Calculated properties

Task: estimate the DFT-r2SCAN result for a Ga vacancy with added H near the interface of amorphous SiO2 on amorphous InGaZnO4 (model 2) (2.4 Å into the amorphous InGaZnO4 from interface 1) (remark: one site in one model; includes a wider rearrangement of the stack; binding against interstitial H probably comes from the glass's unlike sites, not an attraction; the defect moves or rebonds away from this site; not checked against measurements).
Answer: Eb(H) referenced to H interstitial 5.0 Å inside a-InGaZnO₄, bound > 0, EF = midgap of a-InGaZnO₄ 0.71 eV